DFT results

compound & symmetry & system & method & remark & result \\
\hline
Ba$_{3}$Ti$_{2}$MnO$_{9}$ & P-3m1, No. 164 & - & LDA+U & - & max. atomic spin moment m$_{s}$ 2.966 μB \\
Zn$_{4}$Al$_{3}$ & P6$_{3}$/m, No. 176 & (0001) surface plane, 4.6 Å film & HSEsol & doubtful & near-Fermi-level density of states (DOS, window half-width ≈ 0.2 eV) 0.379 states/eV per atom \\